rev-vdW-DF2 run on RhCl adsorbed on Si-terminated MnP-type RhSi(011) (axes b < a < c) (remark: some starts fell apart, so it may be short-lived) finished: nearest-neighbour Rh_ads–Si_surf distance = 2.20 angstrom, nearest-neighbor distance from adsorbate Rh to surface Rh = 2.69 angstrom, Rh-Cl bond length of the adsorbed species = 2.29 angstrom